At the r2SCAN+rVV10 with HSE06 band edges level, Sb-site Te (TeSb) in monoclinic LaSbS2Br2 (P21/c) (Wyckoff 4e, x = 0.23, y = 0.05, z = 0.96) shows a (0/+) level relative to the valence band maximum of 1.53 eV, a (0/+) level's depth below the conduction band minimum of 1.46 eV, a (-/0) level relative to the valence band maximum of 1.75 eV and a (-/0) level's depth below the conduction band minimum of 1.24 eV.